Formula	Space group	Case	Theory	Remark	Substitution energy E_sub [eV]
Cd2SeTe	No. 156	I substitutional on Te (I_Te), 1 in 9	HSE06	doubtful: it includes the strain energy of another functional's geometry	0.8
RuO3 (ruthenium(VI) oxide)	No. 182	Cl substitutional on O (Cl_O), 1 in 18	HSE06	doubtful: it includes the strain energy of another functional's geometry	0.6
PtAs	No. 164	Ni substitutional on Pt (Ni_Pt), 1 in 18	SevenNet-l3i5 (machine-learned potential)	-	1.0
ZrIrIn5	P4/mmm	Y substituting for Zr, 1 in 4	r2SCAN-L	doubtful: it includes the strain energy of another functional's geometry	-1.1
GaPt2Ti3	No. 123	Ge substitutional on Ga (Ge_Ga), 1 in 4	r2SCAN	-	0.0
Pt4Rh	No. 166	Ir substitutional on Pt (Ir_Pt) (next to 12 Pt), 1 in 28	SCAN+rVV10	doubtful: it includes the strain energy of another functional's geometry	0.4
Nb2AsP	C2	Mo substituting for Nb (site 5 of 5), 1 in 16	r2SCAN+D3(BJ)-ATM+SOC	doubtful: it includes the strain energy of another functional's geometry	1.1
In4CuAg3Te8	No. 81	Ge substitutional on In (Ge_In) (site 2 of 3), 1 in 8	AM05	doubtful: it includes the strain energy of another functional's geometry	1.2
MgTe (magnesium telluride)	No. 166	Bi substitutional on Mg (Bi_Mg), 1 in 14	rVV10	-	2.5
Sn3GaAg4Sr2	No. 21	In substitutional on Sn (In_Sn) (4-fold site), 1 in 9	PBEsol	-	0.2
Ga3PtFe2U3	No. 143	Au substitutional on Fe (Au_Fe) (next to 6 Ga and 3 U), 1 in 6	r2SCAN	doubtful: it includes the strain energy of another functional's geometry	-1.2
Mg2ZnGa9	P4/mmm	Sn substituting for Ga (site 3 of 4), 1 in 18	MACE-MPA-0 (machine-learned potential)	-	0.2